Calculated properties

## In-Ga-O in the amorphous phase (In:Ga at. ratio 3:1), O atom (bonded to 2 In and 1 Ga; 3.17 Å from the defect) at interstitial H (charge -1; as H on metal; nearest metals In at 1.9 Å, In at 2.0 Å, In at 3.2 Å, In at 3.4 Å and In at 3.5 Å)
r²SCAN results
remark: not checked against measurements; a learned potential made the glass; usually not the lowest form at this charge; without the cell's charged background, about 0.2 eV higher per unit of positive charge; with the core hole its sign may differ
O 1s binding energy shift in the initial-state approximation, relative to the O mean in the pristine film: -0.40 eV
initial-state contribution to the O 1s binding energy shift, referenced to the same atom with no defect present: -0.04 eV